First-principles data

LDA predicts that AsSeCl [C2/m, #12] (under 2 GPa pressure) has a volume per atom of 22 Å³/atom. r²SCAN predicts that Cd6SeTe5 [R3, #146] has a volume per atom of 34 Å³/atom. MACE-MPA-0 (machine-learned potential) predicts that RbKNaTaSe4 [I-4, #82] has a volume per atom of 35 Å³/atom. MACE-MPA-0 (machine-learned potential) gives intermetallic Hf2MoAu [Fm-3m, #225] a volume per atom of 18 Å³/atom.